When the band of the C-H stretch of CH3 bonded to Ru and Si (the higher in wavenumber of 2 such; 2 modes per cell) at the reacting site before the step SiMe3* → SiMe2* + Me* (earlier: SiMe3(NMe2) dissociates at its bond to NMe2) on pristine Ru(0001) slab (1.0 nm² supercell) is calculated with r2SCAN+rVV10, the average length of the bonds undergoing the stretching vibration is 1.094 Å and the k_∥ (Cartesian, interatomic, along the bond) is 30.2 eV/Å².

We ran rev-vdW-DF2 on the band of the antisymmetric Al-C stretch of CH3 bonded to Al (mixed with the skeletal bend at Al bonded to two C and two O; one mode per cell) at the reacting site after the step O-H* + AlMe3 → O-AlMe2* + CH4 on amorphous InGaZnO4 with a surface OH density of 6.9 nm⁻² (1.2 nm² supercell) (remark: one small patch, and a learned potential made the glass; the product may have lower forms) and found that its average length of the bonds undergoing the stretching vibration is 1.978 Å.

When the band of the Si-O stretch of O bonded to La and Si (the higher in wavenumber of 2 such; one mode per cell) at the reacting site before the step La-O-H* + HfCl4 → La-O-HfCl3* + HCl (earlier: LaCp3 binds at O-H and loses Cp as CpH, then H2O replaces the grafted group's Cp with OH, releasing CpH (twice)) on (101) surface of α-cristobalite SiO2 with 4.9 Q³ silanols/nm² (1.6 nm² supercell) is calculated with GGA-PBEsol (remark: other bonds also changed, which the equation doesn't show), the average length of the bonds undergoing the stretching vibration is 1.588 Å.

We ran r2SCAN+rVV10 on the band of the antisymmetric Hf-O stretch of O bonded to C and Hf (mixed with the O-C stretch of CH3 bonded to O; one mode per cell) at the reacting site after the step Si-H* + Hf(OMe)4 → Si-Hf(OMe)3* + MeOH on H–Si(100)(2×1) with one Si–H bond per dimer atom (1.2 nm² supercell) (remark: the product may have lower forms) and found that its average length of the bonds undergoing the stretching vibration is 1.905 Å and its k_∥ (Cartesian, interatomic, along the bond) is 25.4 eV/Å².

We ran r2SCAN+rVV10 on the band of the Mo-F stretch of F bonded to Mo (one mode per cell) at the reacting site after the step O-H* + (O)2MoF4* → (O)3MoF3* + HF (earlier: MoF6 binds at O-H and loses F as HF, then the grafted group loses F as HF to another O-H) on hydroxylated α-Al2O3(0001) (15.3 bridging OH/nm²) (1.4 nm² supercell) (remark: the product may have lower forms) and found that its average length of the bonds undergoing the stretching vibration is 1.875 Å and its k_∥ (Cartesian, interatomic, along the bond) is 20.3 eV/Å².

We ran rev-vdW-DF2 on the band of the O-H stretch of OH bonded to Hf (one mode per cell) at the reacting site before the step O-H* + SiCl4 → O-SiCl3* + HCl on OH-covered monoclinic HfO2(-111) (2.3 terminal OH nm⁻², 2.3 bridging OH nm⁻²) (1.3 nm² supercell) and found that its average length of the bonds undergoing the stretching vibration is 0.972 Å.

We ran GGA-PBEsol on the band of the antisymmetric Hf-N stretch of NH2 bonded to Hf (mixed with the torsion of NH2 bonded to Al; wag of NH2 bonded to Al; one mode per cell) at the reacting site after the step N-H* + N-Hf(NH2)3* → (N)2Hf(NH2)2* + NH3 (earlier: HfCl4 binds at N-H and loses Cl as HCl, then NH3 replaces the grafted group's Cl with NH2, releasing HCl (three times)) on (NH2 + H)/AlN(10-10) at full coverage (one NH2 atop each surface Al, one H atop each surface N) (0.9 nm² supercell) (remark: the product may have lower forms) and found that its average length of the bonds undergoing the stretching vibration is 2.068 Å.

We ran rev-vdW-DF2 on the band of the antisymmetric Hf-N stretch of NH2 bonded to Hf (2 modes per cell) at the reacting site after the step N-HfCl(NH2)2* + NH3 → N-Hf(NH2)3* + HCl (earlier: HfCl4 binds at N-H and loses Cl as HCl, then NH3 replaces the grafted group's Cl with NH2, releasing HCl (twice)) on β-Si3N4(0001) with surface densities of 6.0 nm⁻² for NH2 and 6.0 nm⁻² for NH (1.5 nm² supercell) (remark: the product may have lower forms) and found that its average length of the bonds undergoing the stretching vibration is 2.110 Å.